Simulation summary

tetragonal Ni₂Si₂Ti (I4/mmm)
functional: BLYP
near-Fermi-level density of states (DOS, window half-width ≈ 0.2 eV): 0.812 states/eV per atom

rhombohedral I₆Na₂Pt (R-3), uniaxial strain ∥ [11-20]: +3%
functional: HSE06+D3(BJ)
calculated bandgap energy: 1.58 eV

Zr2Zn3Ga (Pmm2)
functional: DFT-HSE06
remark: without LO-TO splitting
highest Γ-point phonon frequency: 254 cm^-1

rhombohedral H₆NiSr (R-3m)
functional: MACE-MPA-0 (machine-learned potential)
G_Hill: 24.25 GPa
Hill-averaged Young's modulus: 61.53 GPa
single-crystal elastic constant C11: 90.41 GPa
single-crystal elastic constant C12: 32.92 GPa
single-crystal elastic constant C13: 27.35 GPa
single-crystal elastic constant C33: 55.89 GPa